DFT results

Q: What does PBEsol give for WCr3O8 (space group Cmmm)?
A: The longest Cr bond length in the first coordination shell is 1.975 Å.

Task: estimate the PBEsol result for LaCrGe2 (space group Cmcm, No. 63).
Answer: longest Cr bond length in the first coordination shell 2.480 Å

Task: estimate the PBE result for W2MoCrN4 (space group Cm, No. 8) ((100)-plane biaxial strain: -1.5%) (remark: doubtful).
Answer: longest Cr bond length in the first coordination shell 2.147 Å and strain along the (100) plane normal 0.886 %

Q: What does r²SCAN+D3(BJ) give for CrO3 (space group Ama2, No. 40) (+3% strain along [100], no Poisson relaxation)?
A: The longest Cr bond length in the first coordination shell is 1.760 Å.

Task: estimate the PBEsol result for CrTaS4 (space group Cmmm, No. 65) (uniaxially strained by +0.75% along [010]).
Answer: longest Cr bond length in the first coordination shell 2.393 Å and avg. transverse strain εT -0.108 %

Task: estimate the LDA result for CrTi2HfN4 (space group P2/m) (+1.6% biaxial strain in the (001) plane).
Answer: longest Cr bond length in the first coordination shell 2.117 Å and strain along the (001) plane normal -1.278 %

Task: estimate the PBEsol result for CrFeB8 (space group P2/m, No. 10) (uniaxially strained by +3% along [100]).
Answer: longest Cr bond length in the first coordination shell 2.262 Å and avg. transverse strain εT -0.522 %

Q: What does PBE give for VCrSe2 (space group C2/m, No. 12) (uniaxially strained by -1.2% along [010])?
A: The longest Cr bond length in the first coordination shell is 3.017 Å and the avg. transverse strain εT is 0.371 %.

Q: What does PBEsol give for CrB (space group Cmcm, No. 63) ((001)-plane biaxial strain: +0.8%)?
A: The longest Cr bond length in the first coordination shell is 2.268 Å and the strain along the (001) plane normal is -0.446 %.